Computed values

corundum (Al2O3), nitrogen-chlorine pair (N_O–Cl_O), charge +1, spin 1/2, about C1 symmetry, nucleus: O with 4 Al at 1.87 to 1.97 Å, 2.81 Å from the atom with the most spin by PBEsol on HSE06 geometries => Fermi contact hyperfine coupling a_iso of ¹⁷O -3.10 MHz, ¹⁷O dipolar hyperfine coupling T (A∥ = a_iso + 2T) -3.34 MHz, e²qQ/h for ¹⁷O 2.29 MHz, net spin within the atom's Voronoi cell 0.018 electrons